Simulation summary

Calculations on W_3 on unpassivated Si(100) p(2×2) (buckled-dimer reconstruction) (energetically preferred 3D or upright adsorption geometry) with r2SCAN+rVV10 (remark: may include a change of the surface itself; an atom lies within the surface) yield a shortest W-W distance within the cluster of 2.32 Å, a shortest distance to a surface Si atom of 2.49 Å, a net Bader charge on the cluster of 1.01 e, a net Hirshfeld spin moment on the cluster of 0.2 μB and an adhesion energy against the free cluster frozen in this shape (positive if bound) of 11.37 eV.
With r2SCAN+rVV10, we obtain for W_6 on low-temperature (α) cristobalite SiO2(101), 4.9 F·nm⁻² (energetically preferred 3D or upright adsorption geometry) a shortest W-W distance within the cluster of 2.34 Å, a shortest distance to a surface F atom of 2.14 Å, a net Bader charge on the cluster of 1.06 e, a net Hirshfeld spin moment on the cluster of 0.0 μB and an adhesion energy against the free cluster frozen in this shape (positive if bound) of 3.00 eV.
Calculations on a supported W_5 cluster on bare TiN(111), Ti-terminated (energetically preferred 3D or upright adsorption geometry) with DFT-PBEsol (remark: includes a change of the slab's own moment; the slab's magnetism may be an artefact) yield a shortest W-W distance within the cluster of 2.37 Å, a shortest distance to a surface Ti atom of 2.48 Å, a net Bader charge on the cluster of -2.31 e, a net Hirshfeld spin moment on the cluster of 0.0 μB and an adhesion energy against the free cluster frozen in this shape (positive if bound) of 15.64 eV.